optB88-vdW//rev-vdW-DF2 gives CH2CHCHCHO* → CH2CHCHCO* + H* on Ru(0001) (remark: the same calculation in rev-vdW-DF2 missed its lab check) an energy barrier for the surface reaction from the adsorbed initial state of 0.29 eV.
r2SCAN+rVV10//rev-vdW-DF2 gives Rh(C2H4)F5(ads) → RhF5(ads) + C2H4(ads) on Rh(111) (remark: the same calculation in rev-vdW-DF2 missed its lab check; the energy of spin polarization is rev-vdW-DF2's; the slab's lower magnetic state isn't used) an energy barrier for the surface reaction from the adsorbed initial state of 1.48 eV.
optB88-vdW//rev-vdW-DF2 predicts that the reaction Mo(acac)* → Mo* + acac* on Mo(111) (acac: acetylacetonate) (remark: the same calculation in rev-vdW-DF2 missed its lab check; the barrier may be too low, as DFT didn't follow the whole path; an earlier saddle may be higher; the saddle is mainly another motion than the bond's breaking) has an energy barrier for the surface reaction from the adsorbed initial state of 0.89 eV.